At the r²SCAN level, Ba₂Zr₆O₁₃ (C2/m, no. 12) shows a second-order elastic constant C11 of 144 GPa, a second-order elastic constant C12 of 75.9 GPa, a second-order elastic constant C13 of 89.3 GPa, a second-order elastic constant C22 of 274 GPa, a second-order elastic constant C23 of 72.3 GPa and a second-order elastic constant C33 of 219 GPa.

At the r²SCAN level, Ca2MgPt2Ga3 (Cm) shows a second-order elastic constant C46 of 5.5 GPa.

According to r²SCAN, CsSiB₃O₇ (Pna2₁, no. 33) has a second-order elastic constant C44 of 34.6 GPa, a second-order elastic constant C55 of 8.5 GPa and a second-order elastic constant C66 of 24.5 GPa.

At the r²SCAN level, Cs₂CrO₄ (Pnma, no. 62) shows a second-order elastic constant C44 of 11.1 GPa, a second-order elastic constant C55 of 13.1 GPa and a second-order elastic constant C66 of 11.8 GPa.

At the r²SCAN level, Ba₂ZnSn₂ (C2/m, no. 12) shows a second-order elastic constant C11 of 63.7 GPa, a second-order elastic constant C12 of 22.2 GPa, a second-order elastic constant C13 of 13.7 GPa, a second-order elastic constant C22 of 62.3 GPa, a second-order elastic constant C23 of 17.5 GPa and a second-order elastic constant C33 of 75.9 GPa.

According to r²SCAN, ScIrZn₂ (Pmmn, no. 59) has a second-order elastic constant C44 of 39.6 GPa, a second-order elastic constant C55 of 25.7 GPa and a second-order elastic constant C66 of 29.2 GPa.

According to r²SCAN, Ca₂Zn₁₆Al (R3m, no. 160) has a second-order elastic constant C11 of 150 GPa, a second-order elastic constant C12 of 48.7 GPa, a second-order elastic constant C13 of 39.4 GPa, a second-order elastic constant C33 of 167 GPa, a second-order elastic constant C44 of 49.9 GPa and a second-order elastic constant C14 of -2.6 GPa.

According to r²SCAN, Zr₃Ni₂AuAl₃ (P6̄2m, no. 189) has a second-order elastic constant C11 of 224 GPa, a second-order elastic constant C12 of 81.6 GPa, a second-order elastic constant C13 of 120 GPa, a second-order elastic constant C33 of 206 GPa and a second-order elastic constant C44 of 89.5 GPa.

At the r²SCAN+U level, Mn₅Cr(PO₄)₆ (P1, no. 1) shows a second-order elastic constant C45 of 1.4 GPa, a second-order elastic constant C46 of 15.0 GPa and a second-order elastic constant C56 of -10.0 GPa.

According to r²SCAN+U, LiMnO(PO₄) (P1̄, no. 2) has a second-order elastic constant C44 of 103 GPa, a second-order elastic constant C55 of 76.7 GPa, a second-order elastic constant C66 of 25.1 GPa, a second-order elastic constant C14 of 12.1 GPa, a second-order elastic constant C15 of 0.8 GPa and a second-order elastic constant C16 of -24.1 GPa.

According to r²SCAN, Ag₆InSb (Pmm2, no. 25) has a second-order elastic constant C44 of 20.6 GPa, a second-order elastic constant C55 of 29.9 GPa and a second-order elastic constant C66 of 31.0 GPa.

At the r²SCAN+rVV10 level, C14H14O2 (P-1) shows a second-order elastic constant C11 of 20.6 GPa, a second-order elastic constant C12 of 8.3 GPa, a second-order elastic constant C13 of 8.2 GPa, a second-order elastic constant C22 of 19.1 GPa, a second-order elastic constant C23 of 6.7 GPa and a second-order elastic constant C33 of 24.4 GPa.

At the r²SCAN level, Sr₃La₄O₉ (Cc, no. 9) shows a second-order elastic constant C44 of 51.4 GPa, a second-order elastic constant C55 of 43.1 GPa, a second-order elastic constant C66 of 38.8 GPa, a second-order elastic constant C15 of -2.7 GPa, a second-order elastic constant C25 of -3.1 GPa and a second-order elastic constant C35 of 1.7 GPa.

At the r²SCAN level, CaMg₂Ag₃ (P4/mmm, no. 123) shows a second-order elastic constant C11 of 65.9 GPa, a second-order elastic constant C12 of 53.3 GPa, a second-order elastic constant C13 of 46.1 GPa, a second-order elastic constant C33 of 94.5 GPa, a second-order elastic constant C44 of 31.8 GPa and a second-order elastic constant C66 of 44.1 GPa.

At the r²SCAN level, ScZrTi (P3̄m1, no. 164) shows a second-order elastic constant C11 of 135 GPa, a second-order elastic constant C12 of 57.5 GPa, a second-order elastic constant C13 of 50.4 GPa, a second-order elastic constant C33 of 157 GPa, a second-order elastic constant C44 of 38.4 GPa and a second-order elastic constant C14 of 1.4 GPa.

According to r²SCAN, HfTa8Nb2 (C2/m) has a second-order elastic constant C11 of 244 GPa, a second-order elastic constant C12 of 153 GPa, a second-order elastic constant C13 of 152 GPa, a second-order elastic constant C22 of 247 GPa, a second-order elastic constant C23 of 148 GPa and a second-order elastic constant C33 of 242 GPa.